Computed values

Calculations on Bi2CuPtBa [P21/m, monoclinic] with r2SCAN+rVV10 yield a reflectance (λ = 450 nm) of 44 %, a reflectance (λ = 550 nm) of 43 %, a reflectance (λ = 633 nm) of 41 % and a reflectance (λ = 650 nm) of 41 %. Calculations on Rb4Be3O5 [C2/c] with r2SCAN shifted to the HSE06 gap yield a long-wavelength refractive index of 1.64, a high-frequency dielectric constant ε_∞ of 2.69, a RI at 589 nm of 1.66, a long-wavelength Δn of 0.015, a birefringence Δn at 589 nm of 0.018 and an Abbe value of 47. Calculations on HoNaK2Cl6 [P21/c, monoclinic] with r2SCAN+rVV10 yield a volume of 27.2 Å³ per atom. With r2SCAN, we obtain for PuNaRbF6 [P-31c, trigonal] a magnetic moment on the plutonium atom of 3.50 μB. Calculations on BaSnO3 [C2/c] with r2SCAN shifted to the HSE06 gap yield an energy at which direct absorption first reaches 1 per micrometre of 4.41 eV, a calculated onset energy in excess of the band gap E_g of 0.29 eV, an energy at which direct absorption first reaches 10 per micrometre of 5.28 eV, an α_direct at λ = 589 nm of 0.00 per μm and an ideal solar conversion efficiency of a 0.5 micron thick PV cell without phonon-assisted absorption of 0.0 %. With r2SCAN, we obtain for Ag2Sc2Y [Cmcm, orthorhombic] a density of 5.82 g/cc. Calculations on Pt2Ni8Ge [C2/m, monoclinic] with r2SCAN + spin-orbit coupling yield a magnetic anisotropy energy density of 2.98 MJ/m³, a magnetocrystalline energy of 0.30 meV per magnetic atom, a μ₀H_a of 17 T, a magnetic hardness parameter κ of 4.32, an upper bound on (BH)_max of 40 kJ/m³ and a magnetization due to electron spin of 0.45 T. Calculations on La2Ni6B [R-3m] with r2SCAN yield a volume of 14.1 Å³ per atom.